Calculated properties

When SiH<sub>4</sub> precursor or reactant on an unpassivated β-Ga<sub>2</sub>O<sub>3</sub>(010) surface (coverage 0.73 per nm², reacted: split into SiH3 (on O) and H (on Ga), 1 Si-H bond opened) is calculated with HSE06-D3//r2SCAN+rVV10 (remark: not checked against measurements; the surface is metastable, as it has a lower form; other products may be lower), the reactive adsorption energy from the gas (negative if exothermic) is -2.43 eV.

We ran rev-vdW-DF2//r2SCAN+rVV10 on SiMe3(OEt) adsorbed on bare monoclinic WO3(001) (coverage 0.92 per nm², reacted: split into SiC4H11O (on O) and CH3O (with O from the surface, unbound), 1 Si-C bond opened) (remark: not checked against measurements; electrons probably enter the slab's conduction band, so it's sensitive to the cell and method; other products may be lower) and found that its reactive adsorption energy from the gas (negative if exothermic) is -1.27 eV.

When HCHO on an amorphous Al<sub>2</sub>O<sub>3</sub> film surface with [OH] = 7.2 nm⁻² (coverage 0.90 per nm², reacted: CH3O2 (with OH from the surface, on Al)) is calculated with HSE06-D3//r2SCAN+rVV10 (remark: not checked against measurements; one small patch, and a learned potential made the glass; the surface is metastable, as it has a lower form; other products may be lower), the reactive adsorption energy from the gas (negative if exothermic) is -1.08 eV.

We ran r2SCAN+rVV10 on CF2 adsorbed on hydroxylated monoclinic HfO2(-111), with 2.3 terminal OH, 2.3 bridging OH and 2.3 H2O per nm² (coverage 0.76 per nm², reacted: split into CF (on O) and F (on Hf), 1 C-F bond opened) (remark: not checked against measurements; other products may be lower) and found that its reactive adsorption energy from the gas (negative if exothermic) is -2.27 eV.